ordered Sn₀.₇₅Ge₀.₂₅ in P4̄m2, tetragonal, Snᵢ×, 32-atom simulation cell, -1.6% equibiaxial strain parallel to (001); PBEsol; N(E) within ~0.4 eV of E_F 0.247 states/eV per atom
Ni4GeSi3 in R3, Sb substituting for Ge, 1 in 4; PBEsol; N(E) within ~0.4 eV of E_F 0.413 states/eV per atom
BaSrNb2O6 in I4/mmm; PBE; N(E) within ~0.4 eV of E_F 0.254 states/eV per atom
Ba₃Ac in P6₃/mmc, hexagonal, Y_{Ba}, sublattice concentration 1/18; r2SCAN; N(E) within ~0.4 eV of E_F 1.683 states/eV per atom